BaSrInAsO6 (F-43m) was studied in GW (G₀W₀@r2SCAN), where its calculated band gap equals 2.2 eV.